A neutral Fe-site vacancy (VFe) (next to 4 Fe and 8 Ni) in Fe₃PtNi₄ (I4/mmm, #139) (32-atom host supercell, chemical potentials taken from the elemental phases) was studied in PBEsol, where its formation energy E_f equals 1.55 eV.

Within LDA, neutral H at an interstitial site (Hᵢ) in Mg₃Sc₄Ru (P4/mmm, #123) (32-atom host supercell, chemical potentials taken from the elemental phases) (remark: doubtful: it includes the strain energy of another functional's geometry) is found to have a formation energy E_f of -0.89 eV.

Within HSE06, a neutral Sr-site vacancy (VSr) (16-fold site) in Sr₃Pd₈Au (C2/m, #12) (36-atom host supercell, chemical potentials taken from the elemental phases) (remark: doubtful: it includes the strain energy of another functional's geometry) is found to have a formation energy E_f of 3.14 eV.

Within r2SCAN+SOC, a neutral V-on-Zr antisite in Zr2V3Pt (P63/mmc) (36-atom cell, from the pure elements) (remark: doubtful: it includes the strain energy of another functional's geometry) is found to have a formation energy E_f of 1.17 eV.

A neutral Y interstitial in Y2RuPt3Ga4 (P-4m2) (30-atom cell, from the pure elements) was studied in HSE06 (remark: doubtful: it includes the strain energy of another functional's geometry), where its formation energy E_f equals 3.15 eV.

Within MACE-MPA-0 (machine-learned potential), a neutral Ga-on-Y antisite (GaY) (next to 1 Ga, 12 Ni and 3 Y) in Y₃Ni₈Ga (Cm, #8) (36-atom host supercell, chemical potentials taken from the elemental phases) is found to have a formation energy E_f of 0.51 eV.

A neutral Al-site vacancy (VAl) (9-fold site) in CaAu₃Al₇ (R-3c, #167) (44-atom host supercell, chemical potentials taken from the elemental phases) was studied in SG4 (remark: doubtful: it includes the strain energy of another functional's geometry), where its formation energy E_f equals 2.28 eV.

Within r2SCAN+SOC, a neutral Nb-on-In antisite (NbIn) in NbIn (I4/mmm, #139) (24-atom simulation cell, Nb-rich chemical potentials) (remark: doubtful: it includes the strain energy of another functional's geometry) is found to have a formation energy E_f of 0.90 eV.

Neutral H at an interstitial site (Hᵢ) in Ca₂Pt₃AlGe₄ (P-4m2, #115) (30-atom host supercell, chemical potentials taken from the elemental phases) was studied in r²SCAN, where its formation energy E_f equals 0.43 eV.

A neutral Ir-site vacancy (VIr) in CuIrCl₆ (C2/m, #12) (32-atom host supercell, chemical potentials taken from the elemental phases) was studied in BEEF-vdW (remark: doubtful: it includes the strain energy of another functional's geometry), where its formation energy E_f equals 3.80 eV.

A neutral Sr-on-Ba antisite (SrBa) in BaSrAl₄ (F-43m, #216) (24-atom host supercell, chemical potentials taken from the elemental phases) was studied in r²SCAN, where its formation energy E_f equals -0.25 eV.

A neutral Te-on-Sn antisite (site 1 of 2) in PbSn2HgTe4 (P2/m) (32-atom cell, from the pure elements) was studied in MACE-MPA-0 (machine-learned potential), where its formation energy E_f equals 0.73 eV.

Within MACE-MPA-0 (machine-learned potential), a neutral Ba-site vacancy (VBa) (next to 8 Au and 4 Ge) in Ba₂Au₃Ge (Pmm2, #25) (24-atom host supercell, chemical potentials taken from the elemental phases) is found to have a formation energy E_f of 2.95 eV.

Within SevenNet-l3i5 (machine-learned potential), neutral interstitial Cd (Cdᵢ) in MgCdZn₄O₆ (P3, #143) (36-atom host supercell, chemical potentials taken from the elemental phases) is found to have a formation energy E_f of 3.51 eV.

Within r2SCAN+D3(BJ), a neutral S-on-Mo antisite (SMo) (next to 4 S and 2 Se) in Nb₂Mo₃S₇Se₃ (Cm, #8) (45-atom host supercell, chemical potentials taken from the elemental phases) is found to have a formation energy E_f of 5.27 eV.

Within MACE-MPA-0 (machine-learned potential), a neutral Zr-on-Ti antisite (ZrTi) (site 2 of 3) in ZrTi₃Fe₄ (P4/mmm, #123) (32-atom host supercell, chemical potentials taken from the elemental phases) is found to have a formation energy E_f of 0.41 eV.

A neutral Nb-site vacancy (VNb) (5-fold site) in Hf₂Nb₂CN₂ (Imm2, #44) (35-atom host supercell, chemical potentials taken from the elemental phases) was studied in PET-OMAD-S (machine-learned potential), where its formation energy E_f equals 3.92 eV.

A neutral W-on-Ru antisite (site 2 of 2) in VWRu6 (P-6m2) (24-atom cell, from the pure elements) was studied in r²SCAN, where its formation energy E_f equals 0.12 eV.

Within SevenNet-0 (machine-learned potential), a neutral Ir-on-Hf antisite (14-fold site) in Hf6IrSb2 (P31m) (27-atom cell, from the pure elements) is found to have a formation energy E_f of -0.06 eV.

A neutral Ga-site vacancy (VGa) (site 3 of 3) in Ga₃Al₃P₄As₂ (Cm, #8) (36-atom host supercell, chemical potentials taken from the elemental phases) was studied in r2SCAN+D3(BJ)-ATM (remark: doubtful: it includes the strain energy of another functional's geometry), where its formation energy E_f equals 4.45 eV.

Within HSE06, a neutral Y-on-Ir antisite in Y2Ir3Ga (P63/mmc) (36-atom cell, from the pure elements) (remark: doubtful: it includes the strain energy of another functional's geometry) is found to have a formation energy E_f of 2.47 eV.

A neutral Ti-site vacancy (VTi) in Ti₂Nb₃CN₄ (P-6m2, #187) (40-atom host supercell, chemical potentials taken from the elemental phases) was studied in LDA (remark: doubtful: it includes the strain energy of another functional's geometry), where its formation energy E_f equals 4.19 eV.

Within r2SCAN+rVV10, neutral B at an interstitial site (Bᵢ) in ZrMnRh₂ (P4/mmm, #123) (32-atom host supercell, chemical potentials taken from the elemental phases) (remark: not the ground state; doubtful: it includes the strain energy of another functional's geometry) is found to have a formation energy E_f of 0.35 eV.

A neutral Sb-site vacancy (v_Sb) (3-fold site) in kagome metal potassium vanadium antimonide (27-atom host supercell, chemical potentials taken from the elemental phases) was studied in optB88-vdW (remark: doubtful: it includes the strain energy of another functional's geometry), where its formation energy E_f equals 0.56 eV.

A neutral Ga-on-Al antisite (site 1 of 3) in In4GaAl3N8 (Cm) (32-atom cell, from the pure elements) was studied in r²SCAN, where its formation energy E_f equals 1.88 eV.

Within PBEsol, a neutral F-site vacancy (VF) (site 3 of 4) in KHTeOF₄ (P2₁, #4) (32-atom host supercell, chemical potentials taken from the elemental phases) is found to have a formation energy E_f of 4.49 eV.

A neutral P-site vacancy (VP) (next to 4 B) in Al₂B₄N₃P₃ (C222, #21) (48-atom host supercell, chemical potentials taken from the elemental phases) was studied in LDA (remark: doubtful: it includes the strain energy of another functional's geometry), where its formation energy E_f equals 2.64 eV.

Within HSE06, a neutral N-site vacancy (VN) (site 2 of 6) in ScGa₂Al₃N₆ (P3m1, #156) (36-atom host supercell, chemical potentials taken from the elemental phases) (remark: doubtful: it includes the strain energy of another functional's geometry) is found to have a formation energy E_f of 4.33 eV.

Within PET-OMat-S (machine-learned potential), a neutral S-site vacancy (VS) (3-fold site) in a sheet of Sb₂S₃ (antimony trisulfide) (30-atom simulation cell, Sb-rich chemical potentials) is found to have a formation energy E_f of 0.96 eV.

Within HSE06, a neutral Ta-site vacancy (v_Ta) in VTaO₄ (I-4m2, #119) (30-atom host supercell, chemical potentials taken from the elemental phases) (remark: doubtful: it includes the strain energy of another functional's geometry) is found to have a formation energy E_f of 7.61 eV.

Within HSE06, a neutral Te vacancy (site 4 of 7) in Cd2Zn5Te7 (R3m) (42-atom cell, from the pure elements) (remark: doubtful: it includes the strain energy of another functional's geometry) is found to have a formation energy E_f of 2.46 eV.

Within r²SCAN, a neutral Hg-on-Se antisite (HgSe) (site 3 of 4) in HgZn₅Se₆ (R3, #146) (24-atom host supercell, chemical potentials taken from the elemental phases) is found to have a formation energy E_f of 4.20 eV.